First-principles data

When the etch step (*Ge)(*Si)(*SiH)GeF + HF(g) → (*Ge)(*SiH)GeF2 + *SiH (HF breaking the Ge-Si back bond) on H-terminated Si0.5Ge0.5(100)-(2×1) with one H per dimer atom (at the Ge that starts bonded to F at 1.77, Si at 2.40, Si at 2.46 and Ge at 2.44 Å, whose 2.40 Å bond breaks, 1.22 nm² cell) is calculated with HSE06-D3(BJ)//r2SCAN+rVV10 (remark: its k-points omit Γ, so the gap may be too wide; one random arrangement of the alloy), the calculated gap of the thin slab with its surface states (before the step) is 2.03 eV, the highest occupied level of the slab (before the step, relative to vacuum) is -5.60 eV, the lowest unoccupied level of the slab (before the step, relative to vacuum) is -3.56 eV, the calculated gap of the thin slab with its surface states (at the transition state) is 1.93 eV and the calculated gap of the thin slab with its surface states (with the products adsorbed) is 2.16 eV. When the etch step (*Si)SiF3 + F2(g) → *SiF + SiF4(g) (F2 breaking the last Si-Si back bond; once the site has reacted with 2 HF) on (110)-oriented silicon in which every top surface atom carries one H atom (1.25 nm² cell) is calculated with r2SCAN+rVV10 (remark: its k-points omit Γ, so the gap may be too wide), the calculated gap of the thin slab with its surface states (before the step) is 2.06 eV. We ran HSE06-D3(BJ)//r2SCAN+rVV10 on the etch step *GaF + HF(g) → *GaF-F + H (on 1 As) (HF splitting its H-F bond; once the site has reacted with 1 HF) on bare In0.5Ga0.5As(110) (1.46 nm² cell) (remark: its k-points omit Γ, so the gap may be too wide; the alloy is an ordered stand-in) and found that its calculated gap of the thin slab with its surface states (before the step) is 2.01 eV, its highest occupied level of the slab (before the step, relative to vacuum) is -5.75 eV, its lowest unoccupied level of the slab (before the step, relative to vacuum) is -3.73 eV, its calculated gap of the thin slab with its surface states (at the transition state) is 2.02 eV and its calculated gap of the thin slab with its surface states (with the products adsorbed) is 2.02 eV. When the reaction N-SiH2(NHtBu)* + H → N-SiH(NHtBu)* + H2 (hydrogen abstraction by a radical; following N-H* + SiH2(NHtBu)2 → N-SiH2(NHtBu)* + tBuNH2; the grafted Si is bonded to one NH of the surface) on β-Si3N4(0001) terminated with 6.0 NH2 and 6.0 NH groups per nm² (1.50 nm² cell) is calculated with r2SCAN+rVV10, the calculated gap of the thin slab with its surface states (before the step) is 3.77 eV, the calculated gap of the thin slab with its surface states (at the transition state) is 2.06 eV and the calculated gap of the thin slab with its surface states (after the step, with any gaseous product gone) is 2.20 eV. When the reaction O-H* + SnBr4 → O-SnBr3* + HBr (first ligand exchange) on α-cristobalite SiO2(101) with 4.9 single silanols per nm² (1.63 nm² cell) is calculated with r2SCAN+rVV10, the calculated gap of the thin slab with its surface states (before the step) is 6.71 eV and the calculated gap of the thin slab with its surface states (after the step, with any gaseous product gone) is 4.03 eV. We ran HSE06-D3(BJ)//r2SCAN+rVV10 on the etch step (*NH)2(*O)SiF + HF(g) → (*NH)2SiF2 + *OH (HF breaking the Si-O back bond, with a neighbouring group of the surface as the proton's relay) on non-crystalline Si2N2O with functional groups at areal densities of 1.7 nm⁻² (NH2), 3.4 nm⁻² (OH) and 3.4 nm⁻² (NH) (at the Si that starts bonded to F at 1.59, O at 1.64, N at 1.69 and N at 1.71 Å, whose 1.64 Å bond breaks, 1.18 nm² cell) (remark: its edge-sharing tetrahedra may be unusually reactive; one patch of a glass that a learned potential made; one site of one small amorphous model; the surface is metastable, as it has a lower form) and found that its calculated gap of the thin slab with its surface states (with the products adsorbed) is 5.26 eV. When the etch step CH2F2(g) → CH2F (on 1 As) + F (on 1 Ga) (CH2F2 breaking its C-F bond) on pristine GaAs(110) (1.35 nm² cell) is calculated with r2SCAN+rVV10 (remark: its k-points omit Γ, so the gap may be too wide), the calculated gap of the thin slab with its surface states (before the step) is 1.69 eV, the calculated gap of the thin slab with its surface states (at the transition state) is 1.68 eV and the calculated gap of the thin slab with its surface states (with the products adsorbed) is 1.67 eV. When the reaction O-H* + Sn(tBu)(NMe2)3 → O-Sn(tBu)(NMe2)2* + HNMe2 (first ligand exchange) on hydroxylated α-Al2O3(0001), with 15.3 bridging OH per nm² (1.37 nm² cell) is calculated with HSE06-D3(BJ)//r2SCAN+rVV10, the calculated gap of the thin slab with its surface states (before the step) is 5.60 eV, the highest occupied level of the slab (before the step, relative to vacuum) is -6.36 eV, the lowest unoccupied level of the slab (before the step, relative to vacuum) is -0.76 eV and the calculated gap of the thin slab with its surface states (at the transition state) is 4.18 eV.